| Compound | Space group | Method | Remark | Top optical phonon [cm-1] |
|---|---|---|---|---|
| AgLu₂Ge₂ | P4/mbm, #127 | DFT (PBEsol) | without LO-TO splitting | 231 |